HSE06 predicts that the (100) surface of Ti2Co (space group I4/mcm) (5.8 Å film) has a work function of 2.93 eV.
HSE06 predicts that Rb2TcBr2I4 (001) (space group C2/m, no. 12) (12.6 Å thick film) has a work function of 5.67 eV.
r²SCAN gives a (11-20) thin film of Mn2ZnC (≈8-Å-thick layer with the outermost Mn substituted by Cu, indices in the ordered crystal's lattice basis) a net moment of 0.66 μB per atom.
PBEsol gives substitutional Zn on the Si site (next to 3 Co, 5 Sc and 1 Si) in Sc3Co2Si3 (space group Cmcm, no. 63) (1 in every 18 substituted) a density of states within about 0.4 eV of the Fermi level of 0.674 states/eV per atom.
HSEsol predicts that Zr3Ti3Ta2N2 (space group Fmmm) has a density of states within about 0.4 eV of the Fermi level of 0.518 states/eV per atom.
HSE06 gives substitutional Zn on the Al site (next to 6 Al, 3 Ta and 3 Zr) in Zr3Ta3Al2C4 (space group P3m1, no. 156) (1 in every 6 substituted) a substitution energy of 0.77 eV.
r2SCAN-L predicts that LiCaGaF6 (space group P312, no. 149) has a calculated band gap of 6.99 eV.
HISS predicts that a (11-20) thin film of CdInPSe (≈8-Å-thick layer with the outermost P substituted by Sb, indices in the ordered crystal's lattice basis) has a calculated smallest direct gap of 2.267 eV.
PBEsol gives Nb4Ru4C3N (space group I4mm, no. 107) a bulk modulus of 301 GPa.
HSE06 predicts that Cl substituting for S (next to 2 Cd and 2 Mg) in Mg3Cd3S2Te4 (space group P1) (1 in 6) has a calculated widest gap near the Fermi level of 1.658 eV and a calculated gap between filled and empty levels of 0.000 eV.
HSE06 predicts that RbCu2I3 (space group Pnma, no. 62) has a calculated band gap of 3.41 eV.
rev-vdW-DF2 gives MgSc2Hf (space group P4/mmm) (remark: doubtful: it includes the strain energy of another functional's geometry) an energy of formation of -0.03 eV per atom.
PBEsol+DMFT predicts that substitutional Cr on the Ti site in LT-TiPtGe (with 25% chromium) has a largest lasting moment of a d shell in the paramagnet of 2.945 μB and a largest instantaneous moment of a d shell of 3.378 μB.
r²SCAN predicts that a neutral Ta vacancy (site 3 of 3) in Ta6Nb5 (space group C2/m) (33-atom cell) has a density of states within about 0.4 eV of the Fermi level of 1.265 states/eV per atom.
MACE-MPA-0 (machine-learned potential) predicts that Y3ScIn4 (space group P4/mmm, no. 123) has a volume of 26.0 Å³ per atom.
HSE06 predicts that Ti2CoIrAs2 (space group P-4m2) has a volume of 15.5 Å³ per atom.
r²SCAN predicts that Cs2LiCrBr6 (10-10) (space group P-3m1, no. 164) (12.9 Å thick film) has a mean distance to the nearest neighbour of 2.769 Å, a distance between the film's outermost nuclei of 10.66 Å and a shortest distance between two atoms of 2.515 Å.
SOGGA gives a (110) thin film of VIr8 (parent-cubic {100} orientation, thickness of about 11 Å, with replacement of the outermost iridium by rhodium) a density of states within about 0.2 eV of the Fermi level of 1.164 states/eV per atom.
HSE06@PBE predicts that NaMoO3F (010) (space group P21/m, no. 11) (7.4 Å thick film) has a calculated band gap of 5.14 eV.
LDA gives a 2D form of WMoSSe3 (space group Pmc21, no. 26) (1-layer slab) (remark: doubtful) an ionization potential of 5.77 eV.
HSE12s gives AlBN2 (100) (space group P-4m2, no. 115) (7.0 Å thick film) a calculated band gap of 3.57 eV.
r²SCAN gives neutral antisite Au on the Nb sublattice in NbRuAu (space group Cmcm, no. 63) (supercell of 36 atoms) a mean outward shift of the defect site's first shell of neighbours of 0.017 Å and a largest shift of a host atom of 0.099 Å.
r²SCAN predicts that Zr2VCo3 (space group R-3m, no. 166) has an energy of formation of -0.23 eV per atom.
PBEsol gives neutral antisite Cu on the Ti sublattice (6-fold site) in Ti10CuSb5 (space group C2, no. 5) (supercell size: 32 atoms, reference: pure elements) a defect formation energy of 1.40 eV.
r2SCAN+D3(BJ) gives a sheet of HfZr3Se8 (space group R-3m) (2 layers) a calculated smallest direct gap of 0.715 eV.
r²SCAN predicts that the neutral O interstitial in TaNi6Ga (space group P-6m2, no. 187) (supercell size: 24 atoms, reference: pure elements) has a defect formation energy of -0.39 eV.
vdW-DF2 predicts that the (001) surface of TiCuSb (space group I4/mmm) (6.7 Å film) has a density of states within about 0.2 eV of the Fermi level of 1.019 states/eV per atom.
r²SCAN predicts that a neutral missing Zr atom in ordered Zr0.5Ti0.5Fe (space group P4/mmm, no. 123) (supercell of 32 atoms) (remark: doubtful: the result may have an error that comes from the set-up or the analysis) has a mean outward shift of the defect site's first shell of neighbours of -0.032 Å.
PBEsol predicts that neutral antisite Ga on the As sublattice (site 1 of 3) in GaAl5As4Sb2 (space group P2, no. 3) (supercell of 24 atoms) has a calculated gap between filled and empty levels of 0.000 eV.
PBEsol gives substitutional vanadium on the Ru site in marcasite-type ruthenium dinitride (1 in every 8 substituted) a lattice constant a of 4.049 Å, a lattice constant b of 4.854 Å, a lattice constant c of 2.684 Å, a mean distance from the doped site to its 6 nearest neighbours of 2.054 Å and a change in volume per atom of -0.006 %.
vdW-DF predicts that neutral antisite La on the Ni sublattice (6-fold site) in LaZrNi8B2 (space group P6/mmm, no. 191) (supercell size: 36 atoms, reference: pure elements) (remark: doubtful: it includes the strain energy of another functional's geometry) has a defect formation energy of 3.12 eV.
HSE06 gives the (001) surface of Ta3Mo (space group P4/nmm) (13.0 Å film) a density of states within about 0.2 eV of the Fermi level of 0.628 states/eV per atom.